Calculated properties

DFT-PBE predicts that InGaAlP3 (space group P3m1) (on the lattice of InGaAlAs3) has a calculated lowest direct band-gap energy E_dir of 0.655 eV.
PBE+D3(BJ) predicts that Ga₂AlAs₃ (space group #156) has a calculated lowest direct band-gap energy E_dir of 0.570 eV.
HSE06@PBE predicts that LiBiTe₂ (space group #160) has a calculated lowest direct band-gap energy E_dir of 1.775 eV.
r2SCAN+rVV10 gives Rb₂NiTe₂ (space group #71) (+1% strain applied along the [010] axis) a calculated lowest direct band-gap energy E_dir of 1.002 eV.